## ordered Ga₀.₂₅Al₀.₇₅As₀.₂₅Sb₀.₇₅ [P3m1, no. 156], neutral Sb on the As site, 32-atom host supercell
r2SCAN+D3(BJ)-ATM results
calculated HOMO-LUMO gap: 0.124 eV

## KZnB₃O₆ [P1̄, no. 2], Bi substituting for Zn, 1/4 substitution
GW (G0W0@r2SCAN) results
calculated HOMO-LUMO gap: 3.496 eV

## ordered Mg₁.₅Cd₀.₅SnO₄ [C2/m, no. 12], neutral vacant Sn site, 28-atom host supercell
DSH results
calculated HOMO-LUMO gap: 2.201 eV
net spin magnetization integrated over the cell: 4 μB
maximum site-projected spin moment: 0.855 μB

## Pb₇HgTe₈ [Pmmm, no. 47], Sb substituting for Pb (site 2 of 4), 1/14 substitution
HSE06 results
calculated HOMO-LUMO gap: 0.000 eV

## Ba₂Zn₂O₂SeTe [P3m1, no. 156], I substituting for Se, 1/4 substitution
HLE16 results
calculated HOMO-LUMO gap: 0.467 eV

## Sb₆S₂Se₄Te₃ [P1, no. 1], neutral vacant S site (site 1 of 2), 30-atom host supercell
rev-vdW-DF2 results
calculated HOMO-LUMO gap: 0.000 eV

## pilsenite (Bi₄Te₃), Sb substituting for Bi (6-fold site), x_Sb = 3.57%
r2SCAN+D3(BJ) results
calculated HOMO-LUMO gap: 0.000 eV

## ordered Mg₀.₂₅Cd₀.₇₅Se₀.₂₅Te₀.₇₅ [P3m1, no. 156], neutral Te on the Cd site (next to 1 Se and 3 Te), 32-atom host supercell
PBEsol results
calculated HOMO-LUMO gap: 0.000 eV